{"compound": "amorphous Si3N4 with 4.3 NH2 and 4.3 NH per nm²", "system": "intact adsorbed SiHCl3, coverage 0.86 per nm²", "method": "r2SCAN on r2SCAN+rVV10 geometries", "remark": "one small patch, and a learned potential made the glass; the surface is metastable, as it has a lower form", "adsorbate-induced VL shift vs. the surface before adsorption [eV]": 1.11}
{"compound": "gaseous IO2", "system": "name: iodine dioxide", "method": "ωB97M-V//ωB97X-D3(BJ)", "remark": "spin-contaminated", "E(cation//cation) − E(cation//neutral) [eV]": -0.01}
{"compound": "monoclinic HfO2", "space_group": "P21/c", "system": "C on O's site, on the O site with 3 Hf neighbours at a mean 2.08 Å, net spin 0 μB at charge +4 and 1 μB at charge +3, in a metastable form at charge +4", "method": "DD-r2SCAN", "remark": "it has rearranged away from the named sites; from an extrapolated curve; such barriers missed their lab check, and real ones can be far lower", "electron capture barrier E_b (classical, CCD, initial charge state q = +4) [eV]": 1.41}
{"compound": "underdense amorphous InGaZnO4 of density 4.75 g/cm³", "system": "O atom (bonded to 3 In at 2.08 to 2.12 Å), no defects, quench #6", "method": "r2SCAN with semicore states", "remark": "such values missed their lab check; a learned potential made the glass", "¹⁷O quadrupole coupling C_Q (eQV_zz/h) [MHz]": 3.45}
{"compound": "α-Al2O3", "space_group": "R-3c", "system": "Ca on Al's site next to interstitial H, charge 0, C1 symmetry, atom: the defect's H, with 1 O as neighbours", "method": "r2SCAN", "d(H···O) to the closest acceptor that O–H points towards [Å]": 1.82, "donor–acceptor distance d(O···O) for the closest acceptor faced by O–H [Å]": 2.57, "∠O–H···O (nearest acceptor faced by O–H) [degrees]": 130}
{"compound": "amorphous Ga-Zn mixed oxide with a molar Ga-to-Zn ratio of 1:1", "system": "O atom (bonded to 2 Ga and 1 Zn; 2.86 Å from the defect) at an O vacancy holding one H (charge -1; as H on metal; the missing O was bonded to 2 Ga and 2 Zn; nearest metals Ga at 1.5 Å, Ga at 1.6 Å, Zn at 1.9 Å, Zn at 2.4 Å and Zn at 2.9 Å)", "method": "r2SCAN", "remark": "not checked against measurements; a learned potential made the glass; metals trap two of the electrons, and in HSE06 such forms are almost never as stable as charge +1; without the cell's charged background, about 0.2 eV higher per unit of positive charge; with the core hole its sign may differ", "initial-state O 1s core-level binding energy shift relative to the O average in the defect-free film [eV]": -0.21, "defect-induced initial-state shift in the O 1s binding energy of the same atom [eV]": -0.06}
{"compound": "the third transition state in the aqueous cleavage of the Si-Si bond of SiH2(SiH3)-SiH3 (a cluster model of silicon) by F⁻", "system": "3 further explicit waters, etchant at 1 mol/L, associative path; at this point: Si-O forms and H transfer", "method": "B3LYP-D4/C-PCM", "Si–Si distance to the leaving group [Å]": 4.328, "unsigned wavenumber of the imaginary mode [cm^-1]": 788, "forming Si–O bond distance [Å]": 2.113, "entering group–reaction centre–leaving group angle [degrees]": 42}
{"compound": "Si(100)-p(2×2) + 8.5 F/nm², adsorbed on the bare buckled-dimer surface", "system": "surface area of 1.18 nm² per cell", "method": "r2SCAN+rVV10", "remark": "a rebuilt layer, which a real surface needn't reach", "average Bader charge, before surface modification, on surface Si atoms that receive 1 added F [e]": -0.01, "mean QTAIM (Bader) atomic charge of surface Si in the modified surface, 1 added F attached [e]": 0.92, "average initial length of the Si–Si back bonds left unbroken by the modification, for surface Si atoms that bond to 1 added F [Å]": 2.352, "average backbond length to Si after the modification for surface Si bound to 1 of the added F (intact backbonds only) [Å]": 2.375}
{"compound": "amorphous In-Ga-Zn oxide (In:Ga:Zn = 2:1:1)", "system": "O atom (bonded to 4 In at 2.15 to 2.27 Å), defect-free, quenched sample 3", "method": "r2SCAN with semicore states", "remark": "such values missed their lab check; a learned potential made the glass; the sign means little, as η is near 1", "¹⁷O quadrupole coupling C_Q (eQV_zz/h) [MHz]": 1.73}
{"compound": "reaction Ir(cod)Cp(g) + 35/2 H2(g) → Ir(s) + 13 CH4(g)", "system": "cod: 1,5-cyclooctadiene", "method": "r2SCAN+rVV10//rev-vdW-DF2", "remark": "this method missed its lab check, putting depositions too far uphill", "ΔE_rxn (electronic) [eV]": -16.05, "Gibbs free energy change at 200 °C for gaseous reactants and products each at 1 bar [eV]": -11.38, "Gibbs free energy change at 300 °C for gaseous reactants and products each at 1 bar [eV]": -10.94, "Gibbs free energy change at 400 °C for gaseous reactants and products each at 1 bar [eV]": -10.43}
{"compound": "dissociation step *Rh(CH2CHCH2)2 → *Rh(CH2CHCH2) + *CH2CHCH2 on the (110) facet of RhAl terminated by both Al and Rh", "method": "harmonic transition-state theory on RPBE//rev-vdW-DF2", "log10 of the forward rate coefficient in s⁻¹ at 200 °C": 9.8, "log10 of the forward rate coefficient in s⁻¹ at 300 °C": 10.6, "log10 of the forward rate coefficient in s⁻¹ at 400 °C": 11.1, "lg(k_rev/s⁻¹) at 300 °C, site-normalised, unit coverages": 7.1}
{"compound": "CH2OH adsorbed on Si/Ti-terminated Ti5Si3(0001)", "method": "rev-vdW-DF2", "remark": "the program warned about an electronic state", "net Bader charge of the adsorbate [e]": -0.68, "work function shift on adsorption at 1 adsorbate per 1.44 nm² [eV]": -0.30, "highest adsorbate normal-mode frequency (harmonic approximation) [cm^-1]": 3542}
{"compound": "single Sn-for-Si substitution 3.0 Å under the mixed Co–Si termination of CoSi(100)", "method": "RPBE on rescaled rev-vdW-DF2 geometries", "remark": "the same calculation in rev-vdW-DF2 missed its lab check on pure metals", "segregation energy E_seg with respect to the same type of site at a depth of 4.4 Å (negative if this site is favoured) [eV]": -0.11}
{"compound": "one Kr atom on free-standing graphene with a six-atom hole (one ring) whose 6 rim atoms are replaced by N", "system": "in its physisorption well", "method": "r2SCAN+rVV10", "out-of-plane distance from the sheet's midplane [Å]": 2.27, "lateral offset from the center of the defect [Å]": 0.01, "AIM atomic charge q(Kr) [e]": 0.00, "shortest distance between the guest Kr and the N atoms of the sheet [Å]": 3.63, "maximum displacement magnitude u_max among sheet atoms [Å]": 0.01, "M_tot (spin) [μB]": 0.00}
{"compound": "C2H5(a) → CH3(a) + CH2(a) on the platinum (111) surface", "method": "rev-vdW-DF2", "remark": "not checked against measurements", "energy change of the surface reaction, each species adsorbed on its own [eV]": 0.23}
{"compound": "orthorhombic Hf0.5Zr0.5O2(100) on amorphous SiO2", "system": "Hf atom (bonded to 7 O at 2.06 to 2.26 Å; 3.7 Å into the orthorhombic Hf0.5Zr0.5O2 from the interface) in a stack", "method": "PBEsol ΔSCF on HSE06 geometries", "remark": "atoms' shifts narrowly missed their lab check; one small model of the interface; the alloy is an ordered stand-in; the frozen core made Hf's shifts 21% too large in test molecules", "Hf 4f XPS chemical shift referenced to the mean line in the interior of the orthorhombic Hf0.5Zr0.5O2 [eV]": -0.01, "initial-state part of the Hf 4f shift (relative to the mean line inside the orthorhombic Hf0.5Zr0.5O2) [eV]": -0.03, "final-state (screening) part of the Hf 4f shift (relative to the mean line inside the orthorhombic Hf0.5Zr0.5O2) [eV]": 0.02}
{"compound": "bare (111)-oriented rhodium surface", "system": "O atom (in C4O4W; bonded to C, and to Rh of the surface) of reacted W(CO)6 (split into C4O4W (on Rh) and 2 × CO (on Rh)), areal coverage of 1.01 per square nanometer", "method": "r2SCAN on r2SCAN+rVV10 geometries", "remark": "other products may be lower", "atoms-in-molecules (AIM) charge on O in the ground state [e]": -1.11, "Bader charge on O in the core-hole state, including the charge of the hole [e]": -0.75, "Bader electrons gained by the adsorbate upon core-hole creation (overestimates the charge transfer)": 0.87}
{"compound": "gas-phase reaction [In(OEt)3]2 → 2 In(OEt)3", "method": "PBE0-D3(BJ)", "remark": "not checked against measurements", "dissociation enthalpy at 298 K [kJ/mol]": 220.6, "reaction entropy at 298 K and 1 bar [J/(mol K)]": 222}
{"compound": "HF-promoted aqueous Si–F hydrolysis in SiH2(SiH3)–F (a model cluster for Si after halogen etching)", "system": "plus 3 explicit H2O, etchant conc. 1 M, proceeding associatively", "method": "ωB97M-V/SMD//B3LYP-D4", "remark": "this method missed its lab check; no saddle was found, so a constrained structure stands in for it", "ΔE‡_el (separated reactants → TS1, Si-O bond formation) [kJ/mol]": -12.6}
{"compound": "Cl⁻ + InCl(NH2)⁺ ion-pair channel of gas-phase InCl2(NH2) under electron impact", "method": "B2GP-PLYP-D3(BJ)//ωB97X-D3(BJ)", "remark": "not checked against measurements", "thermodynamic energy threshold E_thr at 0 K [eV]": 7.71}
{"compound": "substitutional Ag (Si site) at the (110) twin boundary of NiSi in the MnP structure", "system": "solute coverage of 1.47 nm⁻²", "method": "r2SCAN", "shortest silver-silicon distance [Å]": 2.48, "shortest silver-nickel distance [Å]": 2.51, "Bader charge q_B of the Ag impurity [e]": -0.14, "expansion normal to the boundary relative to the clean boundary [Å]": 0.02}
{"compound": "an isolated pair of neutral Na and Mn atoms", "system": "lowest electronic state found, head-on collision, by centre-of-mass energy", "method": "scalar-relativistic PBE0", "remark": "not checked against measurements", "r_min at 1 eV [Å]": 2.230, "r_min at 3 eV [Å]": 1.820, "r_min at 10 eV [Å]": 1.432, "r_min at 30 eV [Å]": 1.147, "r_min at 100 eV [Å]": 0.861, "r_min at 300 eV [Å]": 0.611}
{"compound": "Ta(CO)4* → Ta(CO)3* + CO* on Si-terminated TaSi2(10-12)", "method": "RPBE//rev-vdW-DF2", "remark": "this method puts whole depositions too far uphill; the surface itself rearranges", "energy change of the surface reaction, each species adsorbed on its own [eV]": -1.00}
{"compound": "isolated neutral S–Kr atom pair", "system": "state: lowest found, energy reference: free atoms", "method": "scalar-relativistic LDA", "remark": "not checked against measurements", "interaction potential at an internuclear distance of 0.5 Å [eV]": 1148.6, "interaction potential at an internuclear distance of 0.6 Å [eV]": 642.3, "interaction potential at an internuclear distance of 0.7 Å [eV]": 391.2, "interaction potential at an internuclear distance of 0.8 Å [eV]": 255.5, "interaction potential at an internuclear distance of 0.9 Å [eV]": 171.1, "interaction potential at an internuclear distance of 1 Å [eV]": 114.3}
{"compound": "water-solvated [Hg(C3H3O4)(OH)(H2O)2] complex", "system": "distorted seesaw, singlet, ligand bound by 1 carboxyl O, protonated at carboxyl O; ligand, in any protonation state: malonate", "method": "ωB97M-V/SMD//B3LYP-D4 with no outer waters", "E(HOMO) [eV]": -10.533, "E_LUMO (possibly a diffuse state) [eV]": 0.295, "ΔG_solv (implicit solvent) [kJ/mol]": -120.5, "total dipole μ_tot [D]": 8.65}
{"compound": "gas-phase reaction SiHMe(OEt)2 → Si(OEt)2 + CH4", "method": "transition-state theory on ωB97M-V//PBE0-D3(BJ)", "remark": "not checked against measurements", "log10 k_uni (s⁻¹) in the high-pressure limit at 200 °C": -26.6, "log10 k_uni (s⁻¹) in the high-pressure limit at 300 °C": -19.6, "log10 k_uni (s⁻¹) in the high-pressure limit at 400 °C": -14.7}
{"compound": "a single Ag adatom on Ta(110)", "system": "unreacted with the surface", "method": "RPBE", "remark": "the same calculation in r2SCAN+rVV10 missed its lab check", "energy gain on adsorption of an isolated atom, E(slab) + E(free atom) − E(adatom/slab) [eV]": 2.59}
{"compound": "the reaction MoO2(C2H5)F* + H* → MoO2F* + C2H6* on Mo(110)", "method": "rev-vdW-DF2", "remark": "this method puts whole depositions too far uphill", "energy change of the surface reaction, each species adsorbed on its own [eV]": 0.25}
{"compound": "isolated neutral Na–I atom pair", "system": "b = 0 trajectory on the lowest electronic state found, as a function of relative translational energy", "method": "scalar-relativistic ωB97M-V", "remark": "not checked against measurements", "r_min at 1 eV [Å]": 1.909, "r_min at 3 eV [Å]": 1.807, "r_min at 10 eV [Å]": 1.587, "r_min at 30 eV [Å]": 1.299, "r_min at 100 eV [Å]": 1.001, "r_min at 300 eV [Å]": 0.766}
{"compound": "free-standing (-101) slab of monoclinic (P21/c) Hf0.5Zr0.5O2 with 8 cation layers", "system": "layered Hf/Zr ordering, 5 adsorbed H2O per face, 35 Å² surface cell", "method": "LDA on r2SCAN+rVV10 geometries", "remark": "not checked against measurements", "energy with respect to the bulk monoclinic (P21/c) phase and isolated H2O at 0 K [meV per cation]": -424.2}
{"compound": "atomic H adsorbed on Ru(10-15) precovered with 1.8 acac per nm²", "system": "1.69 nm² cell, acac: acetylacetonate", "method": "rev-vdW-DF2", "remark": "this method missed its lab check on clean surfaces; the clean surface's cell may differ in width", "adsorption energy penalty vs. the clean surface (positive = weaker binding) [eV]": 0.03}
{"compound": "H interstitial near the amorphous Al2O3/amorphous InGa3Zn2O8 interface", "system": "0.6 Å inside a-InGa3Zn2O8 from interface 1, coordinated by 1 O (q = +1) or 1 Zn (q = -1)", "method": "r2SCAN", "remark": "one site in one model; its depth differs with its charge; the same calculation in HSE06 missed its lab check", "effective correlation energy U_eff at charge state 0 [eV]": -3.57}